adsorbed bismuth cluster of 2 atoms on clean GaN(10-10), lowest-energy structure found, unreacted with the surface by PBEsol (remark: the same calculation in r2SCAN+rVV10 missed its lab check; a cluster changed between flat and heaped in this method) => −E_form per atom of the adsorbed cluster, relative to isolated adatoms (positive = stable) 0.80 eV, energy cost of splitting off one atom as an isolated adatom 1.61 eV, binding energy per atom relative to free atoms (positive = bound) 3.01 eV